Relaxed structures from a DFT study of interstitial H in amorphous In-Ga-Zn oxide (In:Ga:Zn = 4:1:1)

They can include metastable forms and reference structures, such as a clean host or a free molecule. Learned potentials proposed many of the starting structures, and made any amorphous part.

A periodic cell (Ga12HIn48O102Zn12, charge -1), relaxed in r2SCAN:
175
Lattice="13.1759 0 0 0 13.1759 0 0 0 13.1759" pbc="T T T"
In 7.95 10.408 0.001
O 1.619 6.617 0.17
In 10.699 12.522 0.198
O 4.017 11.382 0.291
O 2.618 1.494 0.393
O 0.924 9.287 0.464
In 7.608 7.246 0.64
O 6.305 8.908 0.556
O 5.094 0.818 0.743
O 11.812 1.136 0.743
O 9.177 5.896 0.689
O 11.891 10.9 0.68
O 1.279 12.417 0.839
O 12.026 4.707 0.909
O 12.177 7.254 1.002
In 11.029 8.975 0.998
O 7.969 1.305 1.143
O 6.56 11.557 1.129
O 8.97 9.028 1.221
O 0.914 3.046 1.344
Ga 0.434 10.892 1.364
O 9.192 11.846 1.406
In 3.267 12.919 1.544
O 4.298 3.433 1.562
O 3.305 9.258 1.621
O 3.858 6.424 1.679
In 5.158 10.126 1.928
In 6.017 2.223 1.986
Ga 2.601 2.695 2.02
In 2.146 7.669 2.022
In 12.168 2.884 2.198
Zn 7.532 12.793 2.237
Ga 12.312 5.946 2.4
Zn 9.021 2.136 2.537
In 8.928 5.161 2.647
O 7.284 6.54 2.672
O 7.464 3.489 2.82
O 10.253 3.51 2.805
In 4.334 5.088 3.109
O 0.733 6.723 3.115
O 11.133 9.296 3.077
In 9.427 10.598 3.109
O 0.848 10.722 3.146
O 3.093 1.239 3.157
O 4.061 11.663 3.163
O 10.69 6.268 3.331
O 2.504 3.962 3.529
O 6.287 0.778 3.575
O 12.298 1.444 3.674
O 12.648 4.468 3.678
O 9.323 0.723 3.765
O 5.785 9.024 3.76
O 7.737 11.52 3.922
Ga 7.128 7.717 4.031
O 11.013 11.671 4.05
Zn 2.568 10.755 4.132
Ga 11.013 0.28 4.332
O 8.559 8.906 4.323
In 10.423 7.915 4.507
In 12.525 10.353 4.51
O 5.183 3.989 4.627
In 1.207 5.342 4.606
Zn 10.858 4.375 4.717
In 4.593 13.057 4.689
O 3.793 6.315 4.82
O 2.515 8.946 4.791
In 7.178 3.548 4.909
O 8.868 4.884 4.882
In 2.668 2.4 4.971
Zn 4.291 8.199 4.976
In 7.802 0.211 5.125
In 6.802 10.306 5.343
O 12.306 8.416 5.372
O 1.264 0.984 5.619
In 12.776 2.207 5.632
O 6.862 7.049 5.747
H 11.094 2.92 5.801
O 4.276 1.567 5.925
O 3.146 11.771 5.85
O 1.238 3.672 5.974
O 6.126 12.277 6.009
O 11.598 0.463 6.078
O 7.862 2.043 6.106
O 11.737 5.022 6.398
In 4.806 5.224 6.406
O 1.131 6.467 6.424
O 5.159 9.419 6.362
O 0.358 10.764 6.35
O 9.962 7.292 6.519
In 1.512 8.642 6.546
In 8.383 5.797 6.75
O 8.998 12.688 6.658
O 6.722 4.444 6.918
In 12.209 7.006 6.888
In 1.518 12.645 6.924
O 7.824 9.711 7.234
O 10.367 10.089 7.235
Zn 3.939 10.624 7.317
Zn 1.678 4.805 7.554
In 6.274 8.112 7.632
In 10.421 0.752 7.718
Ga 4.057 1.992 7.719
O 3.704 3.855 7.743
O 4.679 6.803 7.716
Ga 9.335 8.592 7.689
Zn 12.187 10.208 7.724
Ga 8.99 11.296 7.81
Zn 6.084 12.762 7.896
In 7.528 2.809 8.022
O 9.309 4.366 8.036
Ga 11.16 4.596 8.085
O 0.068 8.529 8.152
O 2.768 9.205 8.231
O 2.76 0.905 8.382
O 5.797 1.5 8.368
O 8.013 7.125 8.478
O 12.387 0.987 8.597
O 11.736 6.233 8.774
O 4.617 11.738 8.774
O 1.184 11.868 8.803
O 7.562 11.884 9.014
O 10.291 12.157 9.024
O 9.044 1.627 9.076
O 1.262 3.815 9.216
O 2.132 6.222 9.153
In 3.728 7.587 9.425
O 11.414 3.465 9.498
O 9.819 8.589 9.5
O 5.587 8.796 9.562
In 1.241 9.873 9.646
Zn 6.038 10.747 9.698
In 0.231 6.688 9.83
In 0.044 2.378 9.897
O 12.342 10.548 9.883
O 7.338 3.628 10.021
In 3.116 4.365 9.982
In 12.478 12.608 9.953
In 2.865 12.726 10.013
In 9.43 3.697 10.193
Ga 8.8 7.214 10.235
Zn 5.801 1.497 10.311
In 8.928 12.964 10.416
O 4.476 5.861 10.577
O 4.669 3.094 10.684
O 9.593 5.712 10.932
In 10.688 9.829 10.864
O 0.888 0.512 10.957
O 0.883 8.287 10.986
O 2.464 10.887 10.993
O 4.4 0.418 11.212
In 6.13 4.677 11.301
O 10.936 0.257 11.441
O 7.276 0.644 11.484
O 6.4 10.704 11.599
O 12.773 5.968 11.717
O 7.965 8.047 11.654
In 5.885 8.479 11.671
O 3.785 8.204 11.758
O 9.433 11.205 11.825
O 12.957 2.818 11.956
O 9.413 2.804 12.11
O 11.288 8.336 12.146
O 2.736 4.3 12.202
Zn 11.162 2.11 12.298
In 5.588 12.435 12.544
Ga 7.82 2.047 12.636
In 4.202 2.403 12.615
O 6.001 6.291 12.647
In 10.856 6.018 12.66
In 3.729 6.23 12.746
Ga 0.194 7.735 12.657
In 2.808 9.842 12.735
O 6.362 3.152 12.843
In 0.722 4.552 12.937
In 0.66 1.057 13.026

A periodic cell (Ga12HIn48O102Zn12, charge -1), relaxed in HSE06:
175
Lattice="13.1759 0 0 0 13.1759 0 0 0 13.1759" pbc="T T T"
O 1.552 6.688 0.111
In 10.716 12.577 0.184
O 4.004 11.367 0.288
O 2.643 1.487 0.361
O 0.918 9.385 0.376
O 6.258 8.858 0.504
O 9.124 5.821 0.621
In 7.56 7.191 0.571
O 5.119 0.75 0.757
O 11.798 1.201 0.76
O 11.871 10.982 0.816
O 12.065 4.85 0.909
O 1.257 12.476 0.879
O 8.952 8.844 0.981
O 7.983 1.254 1.147
O 12.141 7.424 1.064
In 10.95 9.105 1.088
O 6.563 11.468 1.102
O 0.918 3.055 1.265
Ga 0.457 10.923 1.369
O 9.235 11.855 1.393
In 3.259 12.892 1.535
O 4.338 3.363 1.555
O 3.794 6.349 1.628
O 3.3 9.235 1.571
In 2.147 7.658 1.92
In 5.149 10.055 1.911
In 6.058 2.185 1.968
Ga 2.6 2.676 1.964
In 12.239 3.045 2.208
Zn 7.44 12.738 2.198
Ga 12.335 6.11 2.412
Zn 9.076 2.082 2.524
In 8.87 5.154 2.574
O 7.218 6.487 2.612
O 7.516 3.408 2.813
O 10.262 3.536 2.77
O 2.979 1.187 3.108
In 4.318 5.035 3.052
O 0.772 6.867 3.123
O 0.87 10.664 3.144
O 10.958 9.626 3.203
O 4.08 11.645 3.162
O 10.625 6.398 3.286
In 9.796 11.363 3.32
O 2.513 3.892 3.461
O 6.322 0.722 3.552
O 12.708 4.667 3.625
O 9.478 0.595 3.699
O 5.715 8.95 3.73
O 12.412 1.867 3.902
Ga 7.023 7.592 4.032
O 7.859 11.53 3.959
Zn 2.59 10.74 4.152
O 8.365 8.79 4.445
O 11.438 12.048 4.383
Ga 11.163 0.68 4.506
Zn 10.81 4.602 4.48
In 1.411 5.458 4.528
In 10.281 8.061 4.479
O 5.267 4.087 4.582
In 12.615 10.326 4.573
In 4.638 13.017 4.696
O 8.813 4.919 4.818
O 3.644 6.246 4.758
In 2.486 2.263 4.886
In 7.203 3.545 4.892
O 2.512 8.985 4.929
Zn 4.238 8.149 4.99
In 7.862 0.191 5.135
O 12.197 8.37 5.321
In 6.873 10.214 5.283
O 6.715 6.88 5.734
O 1.034 1.067 5.815
O 4.17 1.552 5.832
O 3.135 11.804 5.85
In 12.797 2.672 5.925
O 1.419 3.809 5.903
O 6.179 12.229 5.968
O 11.013 1.581 6.102
O 7.78 1.998 6.069
O 11.622 4.715 6.201
O 5.199 9.398 6.326
In 4.853 5.212 6.362
O 1.061 6.468 6.378
O 0.361 10.691 6.431
O 9.963 7.216 6.495
In 1.436 8.59 6.605
O 9.146 12.627 6.596
In 12.149 6.787 6.712
In 8.426 5.708 6.762
O 6.763 4.388 6.925
In 1.572 12.689 6.98
O 7.828 9.654 7.243
O 10.348 10.036 7.194
Zn 3.924 10.554 7.27
Ga 4.056 2.004 7.64
Zn 1.736 4.781 7.592
O 4.604 6.809 7.621
In 6.257 8.055 7.588
H 12.609 3.141 7.737
O 3.776 3.853 7.725
Ga 9.339 8.536 7.661
In 10.379 0.731 7.835
Zn 12.148 10.099 7.757
Ga 8.973 11.253 7.78
Zn 6.034 12.724 7.859
In 7.544 2.761 8.02
O 9.382 4.242 8.018
Ga 11.278 4.234 8.054
O 13.139 8.402 8.153
O 2.721 9.154 8.242
O 2.83 0.849 8.341
O 5.779 1.477 8.326
O 8.008 7.077 8.425
O 12.339 0.832 8.62
O 11.925 5.902 8.565
O 4.595 11.678 8.735
O 1.218 11.861 8.825
O 7.521 11.849 8.95
O 8.925 1.526 9.11
O 2.073 6.153 9.149
O 10.217 12.061 9.053
O 1.385 3.617 9.195
In 3.694 7.511 9.369
O 9.846 8.525 9.475
O 5.55 8.735 9.508
In 1.253 9.881 9.646
Zn 6.024 10.687 9.647
O 11.305 3.322 9.715
In 0.16 6.748 9.752
In 0.006 2.333 9.865
O 12.333 10.521 9.873
O 7.323 3.687 9.99
In 3.107 4.318 10.021
In 12.505 12.555 10.028
In 2.895 12.7 9.992
In 9.377 3.769 10.245
Ga 8.76 7.189 10.185
Zn 5.776 1.455 10.27
In 8.856 12.885 10.412
O 4.465 5.829 10.521
O 4.665 3.058 10.729
In 10.648 9.823 10.829
O 9.626 5.762 10.922
O 0.867 8.298 10.93
O 0.863 0.511 10.978
O 2.479 10.888 10.983
O 4.41 0.373 11.202
In 6.095 4.639 11.304
O 10.938 0.217 11.445
O 7.245 0.592 11.49
O 7.865 7.974 11.561
In 5.839 8.462 11.621
O 6.382 10.668 11.562
O 12.703 6.062 11.678
O 3.761 8.178 11.726
O 9.392 11.169 11.816
O 12.98 2.839 11.937
O 9.383 2.765 12.11
Zn 11.17 2.131 12.23
O 2.693 4.363 12.191
O 11.325 8.445 12.187
In 5.579 12.375 12.527
Ga 7.822 1.985 12.632
In 4.262 2.319 12.627
O 5.944 6.226 12.635
Ga 0.122 7.842 12.612
In 10.835 6.123 12.683
In 3.691 6.226 12.699
In 2.819 9.833 12.7
O 6.372 3.094 12.841
In 0.679 4.618 12.868
In 0.656 1.12 13.035
In 7.938 10.332 13.168
